Compound, System, Functional, Remark, Initial-state O 1s core-level binding energy shift relative to the O average in the defect-free film [eV], Initial-state O 1s core-level shift (CLS) from the same atom's binding energy in the pristine structure [eV]
amorphous InGaZnO4 of low density (4.75 g/cm³), "O atom (bonded to 1 In, 1 Ga and 1 Zn; 4.00 Å from the defect) at interstitial H (charge +1; as a hydroxyl; nearest metals Zn at 2.3 Å, Zn at 2.4 Å, In at 2.6 Å, Zn at 2.7 Å and Ga at 2.9 Å)", r2SCAN, "not checked against measurements; a learned potential made the glass; without the cell's charged background, about 0.2 eV higher per unit of positive charge; with the core hole its sign may differ", -0.02, 0.23